Calculations on ScIn2N3 (Cmc2_1) (+1% uniaxial deformation along [001]) with PBEsol yield a ΔE vs. the undeformed cell of 0.515 meV per atom and a uniaxial stress σ (positive in tension) of 1.067 GPa. With MACE-MPA-0 (machine-learned potential), we obtain for Ge6Sn2Se7Te (Pm) ((001)-plane biaxial strain: +1.5%) a ΔE vs. the undeformed cell of 1.600 meV per atom and an average in-plane stress (tensile positive) of 0.552 GPa. Calculations on Si2C3 (I-4m2) (-2.4% uniaxial deformation along [001]) with LAK yield a ΔE vs. the undeformed cell of 7.995 meV per atom and a uniaxial stress σ (positive in tension) of -10.86 GPa. With MACE-MPA-0 (machine-learned potential), we obtain for Bi2ZrWO8 (C2) ((010)-plane biaxial strain: +1.2%) a ΔE vs. the undeformed cell of 2.942 meV per atom and an average in-plane stress (tensile positive) of 2.757 GPa.